{"formula": "Fr3HBr2", "sg": "P-3m1", "xc": "DFT (r2SCAN)", "remark": "doubtful", "mh* (harmonic average over directions) [m_e]": 7.169}
{"formula": "In2Al3N5", "sg": "C2", "case": "(100) surface, d_slab = 7.3 Å", "xc": "HISS", "ionization energy [eV]": 4.78}
{"formula": "In2GaPSb2", "sg": "P3m1", "case": "(11-20) surface, d_slab = 6.5 Å", "xc": "WC", "ionization energy [eV]": 4.75}
{"formula": "Sb6Se4Te5", "sg": "C2/m", "xc": "rVV10", "atomic volume [Å^3/atom]": 31.8}
{"formula": "Ga4As3Sb", "sg": "Pmm2", "case": "Sn at the As position (Sn_As) (site 1 of 2), 1 out of 12", "xc": "SCAN+rVV10", "remark": "doubtful: it includes the strain energy of another functional's geometry", "energy of substitution [eV]": 1.19}
{"formula": "SrRh2P2", "sg": "P3221", "case": "neutral interstitial Rh (Rh_i), 30-atom supercell, referenced to the pure elements", "xc": "DFT (r2SCAN)", "ΔEf [eV]": 1.30}
{"formula": "Y3PTe2", "sg": "P-3m1", "case": "(10-10) surface, d_slab = 7.1 Å", "xc": "r²SCAN+SOC", "density of states within about 0.2 eV of the Fermi energy [states/eV per atom]": 0.669}
{"formula": "Cs3MnI5", "sg": "I4/mcm", "case": "neutral I vacancy (next to 6 Cs), 36-atom cell, from the pure elements", "xc": "DFT-PBEsol", "ΔEf [eV]": 2.54}
{"formula": "Sb4Se3", "sg": "C2/m", "case": "P at the Se position (P_Se) (site 3 of 3), 1 out of 18", "xc": "r²SCAN+D3(BJ)", "density of states within about 0.4 eV of the Fermi energy [states/eV per atom]": 0.133}
{"formula": "NbMo3", "sg": "Fm-3m", "xc": "DFT (r2SCAN)", "density of states within about 0.2 eV of the Fermi energy [states/eV per atom]": 0.507, "avg. Fermi velocity vF [10⁵ m/s]": 7.091}
{"formula": "RuO2", "sg": "Pa-3", "case": "Au substituting for Ru, 1 in 16", "xc": "PBEsol+DMFT", "maximum PM-phase persistent d-shell moment [μ_B]": 0.958, "largest unscreened (instantaneous) d-shell local moment [μ_B]": 1.903}
{"formula": "TiMoN2", "sg": "P63/mmc", "case": "W at the Mo position (W_Mo), 1 out of 8", "xc": "PET-OMat-S (machine-learned potential)", "energy of substitution [eV]": 0.06}